- tetragonal (P42/nmc) ZrO2 with Al on 6.25% of the cation sites and W on 3.12% of the cation sites, stress-free, one quasi-random Zr29Al2WO64 cell: HSE06 on r²SCAN+rVV10 geometries (remark: not checked against measurements; the tetragonal cell is distorted, and is tetragonal only on average) highest occupied energy level vs. that of the polar Pca2_1 polymorph, aligned on the anions -0.10 eV, conduction band minimum relative to that of the polar Pca21 phase (aligned at the anions) 0.22 eV
- non-polar orthorhombic (Pbcn) Hf0.5Zr0.5O2 with Sc on 3.12% of the cation sites and F on 1.56% of the anion sites, stress-free, one quasi-random Zr16Hf15ScO63F cell: HSE06 on r²SCAN+rVV10 geometries (remark: not checked against measurements) highest occupied energy level vs. that of the polar Pca2_1 polymorph, aligned on the anions -0.39 eV, conduction band minimum relative to that of the polar Pca21 phase (aligned at the anions) 0.16 eV
- ZrO₂ in the tetragonal P42/nmc phase with 3.12% barium and 3.12% tungsten substitution on the cation sublattice, cell and ions relaxed to zero stress, single Zr₃₀BaWO₆₄ SQS cell: HSE06 on r²SCAN+rVV10 geometries (remark: not checked against measurements) highest occupied energy level vs. that of the polar Pca2_1 polymorph, aligned on the anions -0.20 eV, conduction band minimum relative to that of the polar Pca21 phase (aligned at the anions) 0.36 eV
- tetragonal (P42/nmc) HfO2 with Ca on 3.12% of the cation sites and Mo on 3.12% of the cation sites, stress-free, one quasi-random Hf30CaMoO64 cell: HSE06 on r²SCAN+rVV10 geometries (remark: not checked against measurements) highest occupied energy level vs. that of the polar Pca2_1 polymorph, aligned on the anions -0.18 eV, conduction band minimum relative to that of the polar Pca21 phase (aligned at the anions) 0.51 eV
- Ge,Sn co-doped antipolar orthorhombic Pbca ZrO₂ with 6.25% Ge and 6.25% Sn on the cation sites, cell and ions relaxed to zero stress, single Zr₂₈Ge₂Sn₂O₆₄ SQS cell: HSE06 on r²SCAN+rVV10 geometries (remark: not checked against measurements) highest occupied energy level vs. that of the polar Pca2_1 polymorph, aligned on the anions 0.12 eV, conduction band minimum relative to that of the polar Pca21 phase (aligned at the anions) -0.34 eV
- m-phase ZrO₂ (P21/c) containing magnesium at 6.25% and niobium at 12.5% of all cations, cell and ions relaxed to zero stress, single Zr₂₆Nb₄Mg₂O₆₄ SQS cell: HSE06 on r²SCAN+rVV10 geometries (remark: not checked against measurements) highest occupied energy level vs. that of the polar Pca2_1 polymorph, aligned on the anions -0.16 eV, conduction band minimum relative to that of the polar Pca21 phase (aligned at the anions) -0.01 eV
- HfO₂ in the tetragonal P42/nmc phase with 3.12% barium and 6.25% niobium substitution on the cation sublattice, cell and ions relaxed to zero stress, single Hf₂₉Nb₂BaO₆₄ SQS cell: HSE06 on r²SCAN+rVV10 geometries (remark: not checked against measurements; the tetragonal cell is distorted, and is tetragonal only on average) highest occupied energy level vs. that of the polar Pca2_1 polymorph, aligned on the anions -0.34 eV, conduction band minimum relative to that of the polar Pca21 phase (aligned at the anions) 0.22 eV
- tetragonal (P42/nmc) ZrO2 with Ho on 18.8% of the cation sites and compensating vacancies on 4.69% of the O sites, stress-free, one quasi-random Zr26Ho6O61 cell: HSE06 on r²SCAN+rVV10 geometries (remark: not checked against measurements; the polar phase is strongly distorted; a more distorted form of the stress-free polar phase is lower; nearer to cubic than to tetragonal; 4f levels left out) highest occupied energy level vs. that of the polar Pca2_1 polymorph, aligned on the anions 0.04 eV, conduction band minimum relative to that of the polar Pca21 phase (aligned at the anions) 0.43 eV
- tetragonal (P42/nmc) ZrO2 with La on 3.12% of the cation sites and H on 1.56% of the anion sites, stress-free, one quasi-random Zr31LaO63H cell: HSE06 on r²SCAN+rVV10 geometries (remark: not checked against measurements) highest occupied energy level vs. that of the polar Pca2_1 polymorph, aligned on the anions 0.10 eV, conduction band minimum relative to that of the polar Pca21 phase (aligned at the anions) 0.11 eV
- Ba,W co-doped antipolar orthorhombic Pbca ZrO₂ with 6.25% Ba and 6.25% W on the cation sites, cell and ions relaxed to zero stress, single Zr₂₈Ba₂W₂O₆₄ SQS cell: HSE06 on r²SCAN+rVV10 geometries (remark: not checked against measurements) highest occupied energy level vs. that of the polar Pca2_1 polymorph, aligned on the anions 0.27 eV, conduction band minimum relative to that of the polar Pca21 phase (aligned at the anions) -0.20 eV
- O-deficient Sc-doped monoclinic ZrO₂ (P21/c), 6.25% of cations replaced by Sc, 1.56% of O sites vacant to balance the dopant and 3.12% more vacant and uncompensated, cell and ions relaxed to zero stress, single Zr₃₀Sc₂O₆₁ SQS cell: HSE06 on r²SCAN+rVV10 geometries (remark: not checked against measurements) highest occupied energy level vs. that of the polar Pca2_1 polymorph, aligned on the anions 0.59 eV, conduction band minimum relative to that of the polar Pca21 phase (aligned at the anions) 0.03 eV
- ZrO₂ with the monoclinic P21/c structure, Pr acceptors on 6.25% of the cation sublattice, O-site vacancies (1.56%) providing charge compensation, cell and ions relaxed to zero stress, single Zr₃₀Pr₂O₆₃ SQS cell: HSE06 on r²SCAN+rVV10 geometries (remark: not checked against measurements; 4f levels left out) highest occupied energy level vs. that of the polar Pca2_1 polymorph, aligned on the anions -0.03 eV, conduction band minimum relative to that of the polar Pca21 phase (aligned at the anions) 0.09 eV
- antipolar orthorhombic (Pbca) ZrO2 with Ca on 6.25% of the cation sites and Ta on 12.5% of the cation sites, stress-free, one quasi-random Zr26Ta4Ca2O64 cell: HSE06 on r²SCAN+rVV10 geometries (remark: not checked against measurements) highest occupied energy level vs. that of the polar Pca2_1 polymorph, aligned on the anions 0.21 eV, conduction band minimum relative to that of the polar Pca21 phase (aligned at the anions) -0.18 eV